Computed values

1. CsSbS₂ in P2₁/c, No. 14: AMSET without the carriers' screening of phonons (r2SCAN's bands fitted to HSE06's, with spin-orbit coupling) polar optical phonon (POP) fraction of intrinsic electron scattering at 600 K 97 %, n-type power factor anisotropy at 600 K (AMSET, best-axis peak over worst-axis value at the same doping) 73.3, n-type PF_max at 600 K (AMSET, best axis) 7.5 μW/(cm K²), electrical conductivity at an electron concentration of 10¹⁹ cm⁻³ and 600 K (AMSET) 6 S/cm, μe (n = 10¹⁹ cm⁻³, 600 K, AMSET) 4 cm²/(V s)
2. K2AuSb in Cmcm: AMSET without the carriers' screening of phonons (r2SCAN's bands fitted to HSE06's, with spin-orbit coupling) polar optical phonon (POP) fraction of intrinsic electron scattering at 600 K 97 %, n-type power factor anisotropy at 600 K (AMSET, best-axis peak over worst-axis value at the same doping) 44.6, n-type PF_max at 600 K (AMSET, best axis) 14.0 μW/(cm K²), electrical conductivity at an electron concentration of 10¹⁹ cm⁻³ and 600 K (AMSET) 27 S/cm, μe (n = 10¹⁹ cm⁻³, 600 K, AMSET) 17 cm²/(V s)
3. Sb₂TeS₂ in C2/m, No. 12: AMSET without the carriers' screening of phonons (r2SCAN's bands fitted to HSE06's, with spin-orbit coupling) polar optical phonon (POP) fraction of intrinsic electron scattering at 600 K 94 %, n-type power factor anisotropy at 600 K (AMSET, best-axis peak over worst-axis value at the same doping) 2.7, n-type PF_max at 600 K (AMSET, best axis) 11.5 μW/(cm K²), electrical conductivity at an electron concentration of 10¹⁹ cm⁻³ and 600 K (AMSET) 35 S/cm, μe (n = 10¹⁹ cm⁻³, 600 K, AMSET) 22 cm²/(V s)
4. Ag₂MgGeSe₄ in I-4, No. 82: AMSET without the carriers' screening of phonons (r2SCAN's bands fitted to HSE06's, with spin-orbit coupling) polar optical phonon (POP) fraction of intrinsic electron scattering at 600 K 94 %, n-type power factor anisotropy at 600 K (AMSET, best-axis peak over worst-axis value at the same doping) 1.0, n-type PF_max at 600 K (AMSET, best axis) 4.7 μW/(cm K²), electrical conductivity at an electron concentration of 10¹⁹ cm⁻³ and 600 K (AMSET) 154 S/cm, μe (n = 10¹⁹ cm⁻³, 600 K, AMSET) 96 cm²/(V s)
5. KGaSb₄ in Pnma, No. 62, temperature: 600, carriers: electrons, doping: 19: DFT-r2SCAN polar optical phonon (POP) fraction of intrinsic electron scattering at 600 K 81 %, electron POP scattering rate at 600 K (undoped crystal) 28.9 per ps, CBM deformation potential E_def 3.9 eV, clamped-ion permittivity ε∞ used for AMSET transport calculations 11.9
6. PbCu2O2 in C2/c: AMSET without the carriers' screening of phonons (r2SCAN's bands fitted to HSE06's, with spin-orbit coupling) polar optical phonon (POP) fraction of intrinsic electron scattering at 600 K 99 %, n-type power factor anisotropy at 600 K (AMSET, best-axis peak over worst-axis value at the same doping) 2.2, n-type PF_max at 600 K (AMSET, best axis) 5.3 μW/(cm K²), electrical conductivity at an electron concentration of 10¹⁹ cm⁻³ and 600 K (AMSET) 29 S/cm, μe (n = 10¹⁹ cm⁻³, 600 K, AMSET) 18 cm²/(V s)
7. Cd₃SeS₂ in Fdd2, No. 43: AMSET without the carriers' screening of phonons (r2SCAN's bands fitted to HSE06's, with spin-orbit coupling) polar optical phonon (POP) fraction of intrinsic electron scattering at 600 K 95 %, n-type power factor anisotropy at 600 K (AMSET, best-axis peak over worst-axis value at the same doping) 1.0, n-type PF_max at 600 K (AMSET, best axis) 3.6 μW/(cm K²), electrical conductivity at an electron concentration of 10¹⁹ cm⁻³ and 600 K (AMSET) 127 S/cm, μe (n = 10¹⁹ cm⁻³, 600 K, AMSET) 79 cm²/(V s)
8. Cu₂ZnGeTe₂S₂ in Pmn2₁, No. 31: AMSET without the carriers' screening of phonons (r2SCAN's bands fitted to HSE06's, with spin-orbit coupling) polar optical phonon (POP) fraction of intrinsic electron scattering at 600 K 75 %, n-type power factor anisotropy at 600 K (AMSET, best-axis peak over worst-axis value at the same doping) 7.3, n-type PF_max at 600 K (AMSET, best axis) 35.3 μW/(cm K²), electrical conductivity at an electron concentration of 10¹⁹ cm⁻³ and 600 K (AMSET) 33 S/cm, μe (n = 10¹⁹ cm⁻³, 600 K, AMSET) 21 cm²/(V s)
9. Mg3ZnS4 in P-43m: AMSET without the carriers' screening of phonons (r2SCAN's bands fitted to HSE06's, with spin-orbit coupling) polar optical phonon (POP) fraction of intrinsic electron scattering at 600 K 95 %, n-type power factor anisotropy at 600 K (AMSET, best-axis peak over worst-axis value at the same doping) 1.0, n-type PF_max at 600 K (AMSET, best axis) 2.8 μW/(cm K²), electrical conductivity at an electron concentration of 10¹⁹ cm⁻³ and 600 K (AMSET) 54 S/cm, μe (n = 10¹⁹ cm⁻³, 600 K, AMSET) 34 cm²/(V s)
10. arsenopyrite-type RuSbTe: AMSET without the carriers' screening of phonons (r2SCAN's bands fitted to HSE06's, with spin-orbit coupling) polar optical phonon (POP) fraction of intrinsic electron scattering at 600 K 86 %, n-type power factor anisotropy at 600 K (AMSET, best-axis peak over worst-axis value at the same doping) 1.5, n-type PF_max at 600 K (AMSET, best axis) 55.3 μW/(cm K²), electrical conductivity at an electron concentration of 10¹⁹ cm⁻³ and 600 K (AMSET) 23 S/cm, μe (n = 10¹⁹ cm⁻³, 600 K, AMSET) 14 cm²/(V s)
11. ordered Mg₀.₂Zn₀.₈Te in P3m1, No. 156: AMSET without the carriers' screening of phonons (r2SCAN's bands fitted to HSE06's, with spin-orbit coupling) polar optical phonon (POP) fraction of intrinsic electron scattering at 600 K 94 %, n-type power factor anisotropy at 600 K (AMSET, best-axis peak over worst-axis value at the same doping) 32.1, n-type PF_max at 600 K (AMSET, best axis) 9.2 μW/(cm K²), electrical conductivity at an electron concentration of 10¹⁹ cm⁻³ and 600 K (AMSET) 182 S/cm, μe (n = 10¹⁹ cm⁻³, 600 K, AMSET) 114 cm²/(V s)
12. defect chalcopyrite mercury thiogallate in I-4, No. 82: AMSET without the carriers' screening of phonons (r2SCAN's bands fitted to HSE06's, with spin-orbit coupling) polar optical phonon (POP) fraction of intrinsic electron scattering at 600 K 96 %, n-type power factor anisotropy at 600 K (AMSET, best-axis peak over worst-axis value at the same doping) 1.4, n-type PF_max at 600 K (AMSET, best axis) 3.2 μW/(cm K²), electrical conductivity at an electron concentration of 10¹⁹ cm⁻³ and 600 K (AMSET) 61 S/cm, μe (n = 10¹⁹ cm⁻³, 600 K, AMSET) 38 cm²/(V s)
13. AgZnInSe3 in Cm: AMSET without the carriers' screening of phonons (r2SCAN's bands fitted to HSE06's, with spin-orbit coupling) polar optical phonon (POP) fraction of intrinsic electron scattering at 600 K 96 %, n-type power factor anisotropy at 600 K (AMSET, best-axis peak over worst-axis value at the same doping) 1.1, n-type PF_max at 600 K (AMSET, best axis) 5.5 μW/(cm K²), electrical conductivity at an electron concentration of 10¹⁹ cm⁻³ and 600 K (AMSET) 267 S/cm, μe (n = 10¹⁹ cm⁻³, 600 K, AMSET) 166 cm²/(V s)
14. Li₃As (lithium arsenide) in P6₃/mmc, No. 194: AMSET without the carriers' screening of phonons (r2SCAN's bands fitted to HSE06's, with spin-orbit coupling) polar optical phonon (POP) fraction of intrinsic electron scattering at 600 K 98 %, n-type power factor anisotropy at 600 K (AMSET, best-axis peak over worst-axis value at the same doping) 1.5, n-type PF_max at 600 K (AMSET, best axis) 11.2 μW/(cm K²), electrical conductivity at an electron concentration of 10¹⁹ cm⁻³ and 600 K (AMSET) 76 S/cm, μe (n = 10¹⁹ cm⁻³, 600 K, AMSET) 48 cm²/(V s)
15. B1 calcium telluride: AMSET without the carriers' screening of phonons (r2SCAN's bands fitted to HSE06's, with spin-orbit coupling) polar optical phonon (POP) fraction of intrinsic electron scattering at 600 K 98 %, n-type power factor anisotropy at 600 K (AMSET, best-axis peak over worst-axis value at the same doping) 1.0, n-type PF_max at 600 K (AMSET, best axis) 12.0 μW/(cm K²), electrical conductivity at an electron concentration of 10¹⁹ cm⁻³ and 600 K (AMSET) 34 S/cm, μe (n = 10¹⁹ cm⁻³, 600 K, AMSET) 21 cm²/(V s)
16. Cd₂ZnS₃ in Imm2, No. 44: AMSET without the carriers' screening of phonons (r2SCAN's bands fitted to HSE06's, with spin-orbit coupling) polar optical phonon (POP) fraction of intrinsic electron scattering at 600 K 95 %, n-type power factor anisotropy at 600 K (AMSET, best-axis peak over worst-axis value at the same doping) 1.0, n-type PF_max at 600 K (AMSET, best axis) 3.5 μW/(cm K²), electrical conductivity at an electron concentration of 10¹⁹ cm⁻³ and 600 K (AMSET) 98 S/cm, μe (n = 10¹⁹ cm⁻³, 600 K, AMSET) 61 cm²/(V s)
17. ordered CuIn₀.₅Al₀.₅S₂ in I-4, No. 82: AMSET without the carriers' screening of phonons (r2SCAN's bands fitted to HSE06's, with spin-orbit coupling) polar optical phonon (POP) fraction of intrinsic electron scattering at 600 K 94 %, n-type power factor anisotropy at 600 K (AMSET, best-axis peak over worst-axis value at the same doping) 1.2, n-type PF_max at 600 K (AMSET, best axis) 5.7 μW/(cm K²), electrical conductivity at an electron concentration of 10¹⁹ cm⁻³ and 600 K (AMSET) 121 S/cm, μe (n = 10¹⁹ cm⁻³, 600 K, AMSET) 76 cm²/(V s)
18. PbLa₂Te₄ in I-42d, No. 122: AMSET without the carriers' screening of phonons (r2SCAN's bands fitted to HSE06's, with spin-orbit coupling) polar optical phonon (POP) fraction of intrinsic electron scattering at 600 K 99 %, n-type power factor anisotropy at 600 K (AMSET, best-axis peak over worst-axis value at the same doping) 5.1, n-type PF_max at 600 K (AMSET, best axis) 9.4 μW/(cm K²), electrical conductivity at an electron concentration of 10¹⁹ cm⁻³ and 600 K (AMSET) 15 S/cm, μe (n = 10¹⁹ cm⁻³, 600 K, AMSET) 9 cm²/(V s)
19. Tl₂ThTe₃ in C2/m, No. 12: AMSET without the carriers' screening of phonons (r2SCAN's bands fitted to HSE06's, with spin-orbit coupling) polar optical phonon (POP) fraction of intrinsic electron scattering at 600 K 98 %, n-type power factor anisotropy at 600 K (AMSET, best-axis peak over worst-axis value at the same doping) 1.2, n-type PF_max at 600 K (AMSET, best axis) 5.9 μW/(cm K²), electrical conductivity at an electron concentration of 10¹⁹ cm⁻³ and 600 K (AMSET) 4 S/cm, μe (n = 10¹⁹ cm⁻³, 600 K, AMSET) 2 cm²/(V s)
20. HgBeTe₂ in I-42d, No. 122, temperature: 600, bands: hse06, carriers: electrons, doping: 19: AMSET without the carriers' screening of phonons (r2SCAN's bands fitted to HSE06's, with spin-orbit coupling) polar optical phonon (POP) fraction of intrinsic electron scattering at 600 K 92 %, electron POP scattering rate at 600 K (undoped crystal) 122.3 per ps, AMSET-predicted Seebeck coefficient α at 600 K for 10¹⁹ cm⁻³ electron doping -361 μV/K
21. ordered Mg₀.₂Hg₀.₄Cd₀.₄Te in I-4m2, No. 119: AMSET without the carriers' screening of phonons (r2SCAN's bands fitted to HSE06's, with spin-orbit coupling) polar optical phonon (POP) fraction of intrinsic electron scattering at 600 K 97 %, n-type power factor anisotropy at 600 K (AMSET, best-axis peak over worst-axis value at the same doping) 1.2, n-type PF_max at 600 K (AMSET, best axis) 3.9 μW/(cm K²), electrical conductivity at an electron concentration of 10¹⁹ cm⁻³ and 600 K (AMSET) 276 S/cm, μe (n = 10¹⁹ cm⁻³, 600 K, AMSET) 172 cm²/(V s)
22. MgSnAsP in I2₁2₁2₁, No. 24: AMSET without the carriers' screening of phonons (r2SCAN's bands fitted to HSE06's, with spin-orbit coupling) polar optical phonon (POP) fraction of intrinsic electron scattering at 600 K 95 %, n-type power factor anisotropy at 600 K (AMSET, best-axis peak over worst-axis value at the same doping) 1.3, n-type PF_max at 600 K (AMSET, best axis) 8.6 μW/(cm K²), electrical conductivity at an electron concentration of 10¹⁹ cm⁻³ and 600 K (AMSET) 324 S/cm, μe (n = 10¹⁹ cm⁻³, 600 K, AMSET) 203 cm²/(V s)
23. Zn₃BeS₄ in R3m, No. 160: AMSET without the carriers' screening of phonons (r2SCAN's bands fitted to HSE06's, with spin-orbit coupling) polar optical phonon (POP) fraction of intrinsic electron scattering at 600 K 95 %, n-type power factor anisotropy at 600 K (AMSET, best-axis peak over worst-axis value at the same doping) 1.2, n-type PF_max at 600 K (AMSET, best axis) 12.4 μW/(cm K²), electrical conductivity at an electron concentration of 10¹⁹ cm⁻³ and 600 K (AMSET) 73 S/cm, μe (n = 10¹⁹ cm⁻³, 600 K, AMSET) 46 cm²/(V s)
24. Mg₂ZnS₃ in Cc, No. 9: AMSET without the carriers' screening of phonons (r2SCAN's bands fitted to HSE06's, with spin-orbit coupling) polar optical phonon (POP) fraction of intrinsic electron scattering at 600 K 94 %, n-type power factor anisotropy at 600 K (AMSET, best-axis peak over worst-axis value at the same doping) 1.0, n-type PF_max at 600 K (AMSET, best axis) 3.0 μW/(cm K²), electrical conductivity at an electron concentration of 10¹⁹ cm⁻³ and 600 K (AMSET) 58 S/cm, μe (n = 10¹⁹ cm⁻³, 600 K, AMSET) 36 cm²/(V s)